Calculated properties

Within GGA-PBEsol, HfTi3O8 [#6] is found to have a low-frequency dielectric constant of 12.8.

Within GGA-PBEsol, Rb2LiIrBr6 [#164] (+2.4% biaxial strain in the (11-20) plane) is found to have a low-frequency dielectric constant of 8.5.

Within r²SCAN, CsZnGaF6 [P312] is found to have a low-frequency dielectric constant of 5.4.

Within GGA-PBEsol, CaCdAsH [P63mc] (remark: doubtful) is found to have a low-frequency dielectric constant of 16.5.

LiLu2NbO6 [#146] was studied in r²SCAN, where its low-frequency dielectric constant equals 16.0.

CsScSeTe [R3m] was studied in r²SCAN, where its low-frequency dielectric constant equals 14.5.

CsLi2BiBr6 [#148] (+1% biaxial strain in the (10-10) plane) was studied in GGA-PBEsol, where its low-frequency dielectric constant equals 9.0.

double perovskite Ba2LuBiO6 was studied in GGA-PBEsol, where its low-frequency dielectric constant equals 41.9.

CsK2BiF6 [#146] was studied in GGA-PBEsol, where its low-frequency dielectric constant equals 7.1.

GaNbO4 [#82] was studied in GGA-PBEsol, where its low-frequency dielectric constant equals 4.3.

La2HfZrO7 [#8] was studied in r²SCAN, where its low-frequency dielectric constant equals 11.5.

Within GGA-PBEsol, AlIn3GeO8 [#8] (on the lattice of AlGa3GeO8) is found to have a low-frequency dielectric constant of 12.3.